Computed values

Calculations on Cu3La2Pd (#69) with r2SCAN yield a net magnetization of 0.0 μ_B/atom.
Calculations on Be2Mo2Ta (#127) with r2SCAN yield a net magnetization of 0.0 μ_B/atom.
With r2SCAN, we obtain for Ge3LaPd5 (#63) a net magnetization of 0.0 μ_B/atom.
With r2SCAN, we obtain for PdPt6Sb (Fm-3m) a net magnetization of 0.0 μ_B/atom.
With r2SCAN, we obtain for Cu3Ir (#166) a net magnetization of 0.0 μ_B/atom.
With r2SCAN, we obtain for H3RhSm (#63) (remark: 4f moments left out) a net magnetization of 0.0 μ_B/atom.
Calculations on Ga3Se4 (#215) with r2SCAN+rVV10 yield a net magnetization of 0.0 μ_B/atom.
With r2SCAN, we obtain for Ir4Al13 (C2/m) a net magnetization of 0.0 μ_B/atom.
With r2SCAN, we obtain for Al2O6Se (#58) a net magnetization of 0.0 μ_B/atom.
With r2SCAN, we obtain for MnScSi2 (#55) a net magnetization of 0.0 μ_B/atom.
Calculations on Y2PbO (I-42d) with r2SCAN yield a net magnetization of 0.0 μ_B/atom.
Calculations on Hf7N16Sr8W (#12) with r2SCANh yield a net magnetization of 0.0 μ_B/atom.
With HSE06, we obtain for α-B2EuO4 (remark: the magnetic order is undecided) a net magnetization of 1.0 μ_B/atom.
When GeMn3 (I4/mmm) is measured, the saturation moment per atom is 0.23 μB (D0_22, 298 K, composition Mn3.4Ge). With r2SCAN, we obtain for D022 GeMn3 a net magnetization of 0.3 μ_B/atom.
Calculations on Al16Hf6Pd7 (#225) with r2SCAN yield a net magnetization of 0.0 μ_B/atom.
Calculations on Ag2GeK2Se4 (#70) with r2SCAN yield a net magnetization of 0.0 μ_B/atom.